DFT results

Calculations on Pt2CuZn [P4/mmm, no. 123] with DFT (PBEsol) yield a density of 15.85 g/cm³ and a states at Fermi level of 0.38 per eV per atom. Calculations on CsTa3Te3 [Cmcm] with r²SCAN+rVV10 yield a density of 7.53 g/cm³, an energy above competing phases of 65 meV/atom, a cohesive energy of 5.27 eV/atom and a states at Fermi level of 0.40 per eV per atom. Calculations on ZnCrO4 [Cmcm] with r²SCAN+rVV10 yield a density of 4.29 g/cm³, an energy above competing phases of -58 meV/atom and a cohesive energy of 4.61 eV/atom. With DFT (r2SCAN), we obtain for orthorhombic CsCu5S3 a density of 5.39 g/cm³, an energy above competing phases of 11 meV/atom and a cohesive energy of 3.70 eV/atom. With DFT (r2SCAN), we obtain for LaVGe3 [P63/mmc] a density of 6.86 g/cm³, an energy above competing phases of -45 meV/atom, a cohesive energy of 4.69 eV/atom and a states at Fermi level of 0.12 per eV per atom. Calculations on NaBF4 [I41/a] with r²SCAN+rVV10 yield a density of 2.93 g/cm³ and a cohesive energy of 5.02 eV/atom. Measurements on NaBF4 (orthorhombic, Cmcm) find a density of 2.47 g/cm³ (293 K). Calculations on HgTaS2 [P-6m2, no. 187] with hybrid DFT (HSE06) yield a density of 8.06 g/cm³ and an energy above competing phases of 27 meV/atom. Calculations on Tl3FeI2F4 [P4/mmm, no. 123] with DFT (r2SCAN) yield a density of 6.99 g/cm³, an energy above competing phases of 32 meV/atom and a cohesive energy of 3.43 eV/atom. Calculations on CuScOS [P4/nmm, no. 129] with DFT (PBEsol) yield a density of 4.93 g/cm³. Calculations on ZrNb3C4 [P-3m1] with DFT (r2SCAN) yield a density of 7.46 g/cm³, an energy above competing phases of 51 meV/atom, a cohesive energy of 7.63 eV/atom and a states at Fermi level of 0.46 per eV per atom. Calculations on PbAs2Te4 [R-3m, no. 166] with r²SCAN+rVV10 yield a density of 6.84 g/cm³ and a cohesive energy of 2.85 eV/atom. Calculations on monoclinic AgO with DFT (r2SCAN) yield a density of 7.60 g/cm³ and a cohesive energy of 3.01 eV/atom. In experiments on AgO (P21/c), the density is 7.44 g/cm³ (298 K).